Computed values

We ran optB88-vdW//rev-vdW-DF2 on Al(acac)(CH<sub>3</sub>) → Al(CH<sub>3</sub>) + acac, all adsorbed on Ru(10-11) (acac: acetylacetonate) (remark: the same calculation in rev-vdW-DF2 missed its lab check; the barrier may be too low, as DFT didn't follow the whole path) and found that its E<sub>TS</sub> − E<sub>IS</sub>, with the adsorbed reactant as initial state is 1.19 eV. We ran r2SCAN+rVV10//rev-vdW-DF2 on RuO<sub>4</sub>* → RuO<sub>3</sub>* + O* on a RuSi(110) slab (CsCl type, Ru/Si-terminated) with a preadsorbed I coverage of 4.1 nm⁻² (periodic surface cell of 0.97 square nanometres) (remark: the same calculation in rev-vdW-DF2 missed its lab check on clean surfaces' barriers; the surface itself rearranges; the layer rearranges into a higher form than its reference, and a lower one may exist; an earlier saddle may be higher) and found that its E<sub>TS</sub> − E<sub>IS</sub>, with the adsorbed reactant as initial state is 0.26 eV, its apparent activation barrier, referenced to the gas-phase reactant is -4.16 eV and its ΔE<sub>TS</sub> relative to the clean surface (gas-phase reference for both) is 0.38 eV. When the reaction AlHF2* → AlHF* + F* on Al/Ru-terminated RuAl(110) is calculated with optB88-vdW//rev-vdW-DF2 (remark: the same calculation in rev-vdW-DF2 missed its lab check; the top lies below the separated reactants or products), the E<sub>TS</sub> − E<sub>IS</sub>, with the adsorbed reactant as initial state is 0.51 eV and the apparent activation barrier, referenced to the gas-phase reactant is -2.13 eV. When the elementary step cyclo[CH(SiH<sub>3</sub>)CHCHCHCH]* → cyclo[CH(SiH<sub>2</sub>)CHCHCHCH]* + H* on NiSi(010) with mixed Ni/Si termination (lattice setting b < a < c) is calculated with rev-vdW-DF2 (remark: this method missed its lab check), the E<sub>TS</sub> − E<sub>IS</sub>, with the adsorbed reactant as initial state is 0.08 eV and the apparent activation barrier, referenced to the gas-phase reactant is -2.60 eV. When the reaction Ti(cyclo[CCHCHCHCH])(CH3)2(Cp)* → Ti(CH3)2(Cp)* + cyclo[CCHCHCHCH]* on Si/Ti-terminated Ti5Si3(0001) is calculated with RPBE//rev-vdW-DF2 (remark: the program warned about an electronic state; an adsorbate's ring lies on the surface, and has nearly left its metal), the E<sub>TS</sub> − E<sub>IS</sub>, with the adsorbed reactant as initial state is 1.15 eV. We ran optB88-vdW//rev-vdW-DF2 on NH<sub>3</sub>* decomposition to NH<sub>2</sub>* + H* over Rh(111) in the presence of coadsorbed ethylcyclopentadienyl (EtCp) at 1.9 nm⁻² (periodic surface cell of 1.57 square nanometres) (remark: the same calculation in rev-vdW-DF2 missed its lab check on clean surfaces' barriers) and found that its E<sub>TS</sub> − E<sub>IS</sub>, with the adsorbed reactant as initial state is 1.17 eV, its activation energy of the reverse reaction from the separately adsorbed products is 1.14 eV and its apparent activation barrier, referenced to the gas-phase reactant is 0.45 eV. When the elementary step Si<sub>2</sub>H<sub>6</sub>* → SiH<sub>3</sub>SiH<sub>2</sub>* + H* on the Si termination of Mo<sub>3</sub>Si(110) at 5.9 nm⁻² I precoverage (periodic surface cell of 1.35 square nanometres) is calculated with rev-vdW-DF2 (remark: this method missed its lab check on clean surfaces' barriers; it may split as it lands; getting through the layer probably has a higher barrier), the E<sub>TS</sub> − E<sub>IS</sub>, with the adsorbed reactant as initial state is 0.43 eV. We ran optB88-vdW//rev-vdW-DF2 on *Al(CH<sub>3</sub>)<sub>2</sub>F → *Al(CH<sub>3</sub>)<sub>2</sub> + *F over Pt(111) (remark: the same calculation in rev-vdW-DF2 missed its lab check; a bond is so stretched that an adsorbate may be little more than its pieces; the barrier may be far too high, as the path may not begin at the reactant's lowest pose; a reactant or product has no intact minimum) and found that its E<sub>TS</sub> − E<sub>IS</sub>, with the adsorbed reactant as initial state is 1.63 eV. We ran rev-vdW-DF2 on the reaction H<sub>2</sub>* → 2 H* on Al-terminated NiAl(100) (remark: this method missed its lab check) and found that its E<sub>TS</sub> − E<sub>IS</sub>, with the adsorbed reactant as initial state is 0.20 eV and its apparent activation barrier, referenced to the gas-phase reactant is 0.16 eV. We ran optB88-vdW//rev-vdW-DF2 on the reaction CH3OH* → CH2OH* + H* on Mo(110) precovered with 5.3 Cl per nm² (1.12 nm² cell) (remark: the same calculation in rev-vdW-DF2 missed its lab check on clean surfaces' barriers; the barrier may be too high, as the path starts above the reactants' lowest state) and found that its E<sub>TS</sub> − E<sub>IS</sub>, with the adsorbed reactant as initial state is 1.08 eV and its ΔE<sub>TS</sub> relative to the clean surface (gas-phase reference for both) is 0.41 eV. We ran r2SCAN+rVV10//rev-vdW-DF2 on the dissociation of adsorbed O<sub>2</sub> into 2 O adatoms on Si-terminated tetragonal WSi<sub>2</sub>(112) at an initial O coverage of 12.9 nm⁻² (periodic surface cell of 1.24 square nanometres) (remark: the same calculation in rev-vdW-DF2 missed its lab check on clean surfaces' barriers; the surface itself rearranges; the layer rearranges into a higher form than its reference, and a lower one may exist; it may split as it lands; may include a further rebuilding of the surface) and found that its E<sub>TS</sub> − E<sub>IS</sub>, with the adsorbed reactant as initial state is 0.60 eV. We ran r2SCAN+rVV10//rev-vdW-DF2 on *CH<sub>3</sub>O → *HCHO + *H over Ir(100) (remark: the same calculation in rev-vdW-DF2 missed its lab check) and found that its E<sub>TS</sub> − E<sub>IS</sub>, with the adsorbed reactant as initial state is 0.61 eV. When cleavage of hydrogen from surface-bound NiHCl, with NiCl and H both staying adsorbed, on Ni<sub>2</sub>Al<sub>3</sub>(10-11) terminated by aluminum is calculated with optB88-vdW//rev-vdW-DF2 (remark: the same calculation in rev-vdW-DF2 missed its lab check), the E<sub>TS</sub> − E<sub>IS</sub>, with the adsorbed reactant as initial state is 0.38 eV. We ran RPBE//rev-vdW-DF2 on the elementary step CH<sub>2</sub>CH* → C<sub>2</sub>H<sub>2</sub>* + H* on the Si-terminated ZrSi<sub>2</sub>(021) surface, axes c < a < b and found that its E<sub>TS</sub> − E<sub>IS</sub>, with the adsorbed reactant as initial state is 1.01 eV. We ran r2SCAN+rVV10//rev-vdW-DF2 on Ni(CH<sub>2</sub>CHCH<sub>2</sub>)<sub>2</sub>* → Ni(CH<sub>2</sub>CHCH<sub>2</sub>)(CH<sub>2</sub>CHCH)* + H* on the Ni-terminated (100) surface of δ-Ni<sub>2</sub>Si (b < a < c setting) with 6.7 CH<sub>3</sub>/nm² preadsorbed (periodic surface cell of 1.05 square nanometres) (remark: the same calculation in rev-vdW-DF2 missed its lab check on clean surfaces' barriers; the surface itself rearranges; the layer rearranges into a higher form than its reference, and a lower one may exist; getting through the layer probably has a higher barrier) and found that its E<sub>TS</sub> − E<sub>IS</sub>, with the adsorbed reactant as initial state is 0.80 eV and its apparent activation barrier, referenced to the gas-phase reactant is 0.25 eV. When the reaction cyclo[CH2CH2CH2CH2CH2CH]* → cyclo[CH2CH2CH2CH2CHCH]* + H* on Si/Ti-terminated C54-TiSi2(131) (axes a < b < c) is calculated with RPBE//rev-vdW-DF2, the E<sub>TS</sub> − E<sub>IS</sub>, with the adsorbed reactant as initial state is 0.91 eV.